- GeS, sheet, +2.4% biaxial strain in its plane: HSE06@PBE VBM depth below vacuum 5.21 eV
- tetragonal BaTiO3 (space group P4mm), at 8 GPa: PBEsol+U (remark: doubtful) lowest zone-centre optic mode frequency (negative when imaginary) 189.9 cm-1
- Ir (space group Im-3m): DFT (PBE) density of electronic states g(E) within roughly 0.2 eV on either side of the Fermi level 1.719 states/eV per atom, spin polarisation in the vicinity of the Fermi level -17.20 %, largest local spin magnetic moment μ_spin 0.460 Bohr magnetons, energy relative to the face-centred cubic (fcc) structure 617.2 meV per atom
- Zr₄CAs₄ (space group I4/mmm, no. 139), (001) in-plane biaxial strain of +3%: PET-MAD-S 1.6 (machine-learned potential) average volume per atom 27.0 A^3/atom
- TiWO₅ (space group I4mm, no. 107), at the lattice parameters of HfWO₅: DFT (PBE) mean nearest-neighbour distance 1.903 Å, mean Ti-site bond distance (CN = 5) 1.983 Å
- ordered Hf₀.₅Ti₀.₅N (space group P4/mmm, no. 123): DFT (PBEsol) density of electronic states g(E) within roughly 0.2 eV on either side of the Fermi level 0.400 states/eV per atom, average electron speed at the Fermi level 7.529 10⁵ m/s
- ordered Cd₀.₅Zn₀.₅SnO₃ (space group R3, no. 146), R3 site ordering, fraction of unlike pairs = 54%: MACE-MPA-0 (machine-learned potential) elastic stiffness coefficient c44 39.18 GPa, highest Γ-point phonon frequency of the simulation cell 639.3 cm-1, configurational energy relative to the ordered R3 structure containing 46% unlike pairs 40.96 meV per atom
- rhombohedral NaNbO₃ (space group R3c, no. 161): PET-OMat-S (machine-learned potential) arithmetic mean of the Voigt and Reuss shear moduli 43.82 GPa, Young's modulus (Voigt–Reuss–Hill average) 114.7 GPa, elastic stiffness coefficient c11 187.3 GPa, elastic stiffness coefficient c12 64.98 GPa, elastic stiffness coefficient c13 56.13 GPa, elastic stiffness coefficient c33 171.1 GPa